Ta5NbN6 (space group #8) by DFT-PBEsol → cell length a 10.36 Å, length of lattice vector b 5.793 Å, c 5.182 Å
rock-salt HfN (space group Fm-3m), (001) surface, 11.2 Å film by DFT-PBEsol → WF 2.36 eV; vs expt.: HfN (Fm-3m): work function 3.7 eV
MgPbO2 (space group #99), two-dimensional (2D) nanosheet, layer count 1 by HSE06@PBE (remark: doubtful) → E_vac − E_CBM 1.88 eV
InAlBAs3 (space group #156), (11-20) face, 7.9 Å thick film by DFT-PBE → E_vac − E_CBM 4.22 eV
NbP (space group I41md), (110) surface, 3.5 Å film by DFT-r2SCAN → WF 4.25 eV
HfZr2Se6 (space group #148), two-dimensional (2D) nanosheet, 4 layers thick by r2SCAN+D3(BJ) → E_vac − E_CBM 5.18 eV
SnSi3 (space group #63), (001) face, H-passivated thin film, t = 6.0 Å by HSE06@PBE → E_vac − E_CBM 3.07 eV
zinc-blende GaN, (110) face, 11.1 Å thick film by optB86b-vdW (remark: doubtful: it includes the strain energy of another functional's geometry) → E_surf 2.10 J/m^2
RhAuPb4 (space group #97), (100) face, 13.9 Å thick film by DFT-PBE → electronic density of states near the Fermi level (within about 0.2 eV) 0.505 states/eV per atom
rock-salt PbTe (space group #225) by DFT-PBE → highest Γ-point phonon frequency of the simulation cell 69.99 cm⁻¹
α-MgPd3, palladium-site cadmium (Cd_Pd) (site 1 of 3), Cd doping level: 16.7% by DFT-r2SCAN → electronic density of states near the Fermi level (within about 0.4 eV) 0.293 states/eV per atom
TiIrO4 (space group #65), (100) face, 9.6 Å thick film by DFT-PBE → electronic density of states near the Fermi level (within about 0.2 eV) 0.630 states/eV per atom